Within RPBE, Rh2Cu2Zn2Ge [I4/mmm] is found to have an E<sub>ad</sub> of H using RPBE of -0.25 eV.
Within DFT (r2SCAN), V<sub>14</sub>N<sub>15</sub> [R-3m] is found to have an incompressibility of 350 GPa.
Sr3O2(SO4) [Cmc21] was studied in hybrid DFT (HSE06), where its ΔH<sub>f</sub> equals -2.41 eV/atom.
Within DFT (r2SCAN), the (02-21) surface of Y6Pt7Ag [R-3] is found to have an E<sub>vac</sub> − E<sub>F</sub> of 3.37 eV.
Cd<sub>2</sub>Rb<sub>2</sub>AsI<sub>3</sub> [P-4m2] was studied in r2SCAN+rVV10, where its cell volume per atom equals 37.7 Å³/atom.
Within DFT (r2SCAN), Al<sub>25</sub>Y<sub>2</sub>N<sub>27</sub> [F222] is found to have a D<sub>calc</sub> of 3.47 g/cm3, a signed distance to the hull of all other phases (positive above) of 105 meV atom⁻¹ and a cohesive energy of the solid of 5.76 eV/atom.
Within r2SCAN+rVV10, BaTa16Re6Sb4 [P4/mmm] is found to have a D<sub>calc</sub> of 14.65 g/cm3, a signed distance to the hull of all other phases (positive above) of 94 meV atom⁻¹, a cohesive energy of the solid of 7.54 eV/atom and a density of states at the Fermi level of 0.40 per eV per atom.
Within DFT (r2SCAN), Zr3TiN5 [Cm] is found to have a cell volume per atom of 12.5 Å³/atom.
AlBeHgCuTe<sub>4</sub> [I-4] was studied in r2SCAN+rVV10, where its calculated E<sub>g</sub> equals 1.27 eV.
Sc<sub>5</sub>Te<sub>4</sub>Se<sub>4</sub> [P-1] was studied in r2SCAN+rVV10, where its shear modulus equals 21 GPa and its Young's modulus of elasticity equals 54 GPa.
Within DFT (r2SCAN), a (0001)-oriented surface of Re<sub>3</sub>B<sub>4</sub> [P6<sub>3</sub>/mmc] is found to have a surface energy γ of 2.89 J m-2.
Within DFT (r2SCAN), B<sub>4</sub>C [Cm] is found to have a cell volume per atom of 7.2 Å³/atom.